Computed values

crystal  functional  result
oxygen on Ag(111) at +0.5% strain  HSE06 (VASP)  ΔE$_{ads}$(O, θ = 1/4 ML) 0.20 eV; ΔΦ at 1/4 ML 1.41 eV
oxygen on a monolayer of Ru on Ir(111) at +8% strain  RPA (VASP)  ΔE$_{ads}$(O, θ = 1/4 ML) -3.00 eV; ΔE$_{ads}$(O, 1/4 → 1/2 ML) -2.45 eV
monolayer Ru/Pt(111) surface with adsorbed oxygen  BEEF-vdW (Quantum ESPRESSO, free layers: 2, k points: 12, layers: 4)  ΔE$_{ads}$(O, θ = 1/4 ML) -2.99 eV
O/Ir(111) at +2% strain  the mean of r²SCAN and BEEF-vdW  ΔE$_{ads}$(O, θ = 1/4 ML) -1.75 eV; ΔE$_{ads}$(O, 1/4 → 1/2 ML) -1.39 eV; E$_{ads}$(O) from 1/2 to 1 ML -0.65 eV; ΔΦ at 1/4 ML 0.13 eV; surface-normal vibrational wavenumber of O at 1/4 ML 457 1/cm; energy change on swapping the surface and subsurface layers under oxygen 0.00 eV per atom